First-principles data

ordered Sr₀.₅Ca₀.₅PbO₃ (No. 146) by r2SCAN -> density 7.00 g/cm³, formation energy with respect to competing phases 15 meV/atom, cohesive energy per atom 4.59 eV/atom
Be₅Sb₂Te₄ (No. 141) by r2SCAN -> density 5.10 g/cm³, formation energy with respect to competing phases 19 meV/atom, cohesive energy per atom 3.34 eV/atom
GdBi11O12(SO3)6 (P1) by r2SCAN -> density 7.63 g/cm³, formation energy with respect to competing phases 85 meV/atom, cohesive energy per atom 4.21 eV/atom
VTi₃LaN₅ (No. 59) by PBEsol -> density 6.32 g/cm³, formation energy with respect to competing phases 75 meV/atom, N(E_F) 0.40 per eV per atom